Q: What does rev-vdW-DF2 give for atomic fluorine on Ru(0001) (F at 1.7 at./nm², strongest binding site) (remark: this method missed its lab check on pure metals)?
A: The adsorption energy (F taken from gaseous HF minus ½ H2, negative if exothermic) is -0.44 eV.

Task: estimate the ωB97M-V//r2SCAN+rVV10 result for AlCl3 adsorbed on bare diamond(100), with symmetric dimers (2×1) (coverage 0.99 per nm², intact) (remark: the same calculation in r2SCAN+rVV10 missed its lab check; partly dissociated, with a bond stretched by over 18%).
Answer: adsorption energy (against half a free Al2Cl6 molecule) -1.74 eV

Task: estimate the ωB97M-V//r2SCAN+rVV10 result for AlMe2Cl adsorbed on hydroxylated monoclinic ZrO2(-111), with 4.5 bridging OH per nm² (coverage 0.75 per nm², intact) (remark: not checked against measurements; partly dissociated, with a bond stretched by over 18%; a bond of the surface opens).
Answer: adsorption energy (against half a free [AlMe2Cl]2 molecule) -2.24 eV

Task: estimate the RPBE-D3//r2SCAN+rVV10 result for AlCl3 adsorbed on chlorinated α-Al2O3(0001), with 5.1 terminal Cl and 5.1 bridging OH per nm² (non-dissociative adsorption, θ = 0.73 nm⁻²) (remark: not checked against measurements).
Answer: adsorption energy (against half a free Al2Cl6 molecule) 0.13 eV

Task: estimate the RPBE-D3//r2SCAN+rVV10 result for BH$_3$ on α-cristobalite SiO$_2$(101) with 2.4 trimethylsiloxy and 2.4 OH groups per nm² (non-dissociative adsorption, θ = 0.61 nm⁻²) (remark: not checked against measurements; distant slab atoms move, so it may depend on the cell's size; one of several forms of this termination; at best metastable, as a reacted form is lower in r2SCAN+rVV10).
Answer: adsorption energy (against half a free B2H6 molecule) 0.38 eV

Q: What does RPBE-D3//r2SCAN+rVV10 give for AlMe2Cl adsorbed on a free monolayer of WSe2 (non-dissociative adsorption, θ = 0.66 nm⁻²) (remark: not checked against measurements)?
A: The adsorption energy (against half a free [AlMe2Cl]2 molecule) is -0.09 eV.

Q: What does HSE06-D3(BJ)//r2SCAN+rVV10 give for the reaction P2(g) → P2* (adsorption of a growth species) on clean Si(001)-2×1, with its top layer of Ge (2.36 nm² cell) (remark: not checked against measurements)?
A: The adsorption energy (negative if bound) is -2.61 eV.

Q: What does rev-vdW-DF2 give for Al(CH3)2Cl/Au(111) (clean surface) (non-dissociative adsorption, θ = 0.86 nm⁻²) (remark: the same calculation in r2SCAN+rVV10 missed its lab check; the real surface's reconstruction is left out)?
A: The adsorption energy (against half a free [AlMe2Cl]2 molecule) is -0.20 eV.